Calculated properties

[r²SCAN] asymmetric Σ75 boundary between bcc W grains with (3 -4 0) and (2 -11 10) boundary planes, misorientation 52.2°, with an interstitial C atom, position 96 in the MLIP stability order of 135 sites (most stable = 1), coverage of 0.66 solute atoms per nm² (remark: not checked against measurements): segregation energy relative to the most stable bulk W site (negative = bound) = -0.83 eV